According to r2SCAN meta-GGA, Zr2ON2 in C2/m has a density of 6.18 g/cm3, an energy relative to the most stable decomposition products of 59 meV per atom and an energy of cohesion of 7.09 eV atom⁻¹.
According to r2SCAN+rVV10, CeOs2B2 in Fddd, orthorhombic has a density of 12.17 g/cm3, an energy relative to the most stable decomposition products of -38 meV per atom, an energy of cohesion of 7.33 eV atom⁻¹ and a N(E_F) of 0.87 per eV per atom.
According to r2SCAN meta-GGA, FeSi31 in I-43m, cubic has a density of 2.38 g/cm3 and an energy of cohesion of 4.59 eV atom⁻¹.
According to r2SCAN meta-GGA, Ca15CrS16 in I4/mmm, tetragonal has a density of 2.66 g/cm3, an energy relative to the most stable decomposition products of 26 meV per atom and an energy of cohesion of 4.90 eV atom⁻¹.